Calculated properties

According to LAK on r2SCAN geometries, an O atom (of a hydroxyl; neighbours Zn at 2.02 Å (which has 4 O), Zn at 2.06 Å (4 O), Zn at 2.10 Å (4 O); H at 0.972 Å; 0.97 Å from the defect) at interstitial H (charge -1; as a hydroxyl; nearest metals Zn at 2.4 Å, Zn at 2.5 Å, Zn at 2.6 Å, In at 3.3 Å and Ga at 3.4 Å) in a-InGaZnO4 (low density, 5.53 g/cc) (remark: such values missed their lab check; a learned potential made the glass; it may ionize in a larger cell; metals trap two of the electrons, and in HSE06 such forms are almost never as stable as charge +1; includes a lasting rearrangement of the glass) has a ¹⁷O C_Q of -6.53 MHz and an asymmetry parameter η of the electric field gradient tensor of 0.35.